First-principles data

La2Zn3AlGe4 [P-4m2] by r2SCAN → La 5d partial density of states at the Fermi level per eV per La atom 0.44, La 4f partial density of states at the Fermi level per eV per La atom 0.16, Zn 3d partial density of states at the Fermi level per eV per Zn atom 0.009, Al 3p partial density of states at the Fermi level per eV per Al atom 0.23, Ge 4s partial density of states at the Fermi level per eV per Ge atom 0.042, Ge 4p partial density of states at the Fermi level per eV per Ge atom 0.21
NaNi2S3 [P-3m1, No. 164] by r2SCAN → electron effective mass m* 0.58 m_0